Calculated properties

B3LYP-D4/C-PCM predicts that the second transition state in the aqueous cleavage of the Si-H bond of Si(NH2)3-H (a cluster model of hydrogen-rich nitride or polysilazane) by water (3 further explicit waters, in pure water, associative path; at this point: Si-O forms and 2 H transfers) has a Si–H(leaving group) distance of 1.494 angstrom, an imaginary-mode frequency νi (magnitude) of 115 1/cm, a forming Si–O bond distance of 2.329 angstrom and a ∠(forming bond, bond to LG) of 76 °.
ωB97X-D3(BJ) gives gaseous SiH3(nPr)⁺ (doublet, cation of: propylsilane) a silicon–hydrogen distance (centre to ligand) of 1.473 angstrom, a silicon–carbon distance (centre to ligand) of 2.123 angstrom, a minimum bond angle θ(C–Si–H) of 99 °, a largest ∠C–Si–H of 102 °, a narrowest H–Si–H angle of 116 ° and a max. bond angle H-Si-H of 117 °.